DFT results

[DFT-LDA] Cd2S2Se2Sn in P1, triclinic (remark: doubtful: it includes the strain energy of another functional's geometry): mixing enthalpy with respect to I-4 Cd2SnSe4 and I-4 Cd2SnS4 = 0.545 meV/atom